{"compound": "Y3C2", "space_group": "P-3m1", "method": "linear response in r2SCAN", "λep (r2SCAN)": 0.17}
{"compound": "B2Ca3Ni7", "space_group": "R-3m, No. 166", "method": "linear response in r2SCAN", "λep (r2SCAN)": 0.12}
{"compound": "B4Ir4Sr", "space_group": "P4_2/n, No. 86", "method": "linear response in r2SCAN", "λep (r2SCAN)": 0.63}
{"compound": "B2CoW2", "space_group": "Immm, No. 71", "method": "linear response in r2SCAN", "λep (r2SCAN)": 0.34}
{"compound": "C2HfTa", "space_group": "R-3m, No. 166", "method": "linear response in r2SCAN", "λep (r2SCAN)": 0.58}
{"compound": "NbO", "space_group": "Pm-3m, No. 221", "method": "linear response in r2SCAN", "λep (r2SCAN)": 0.52}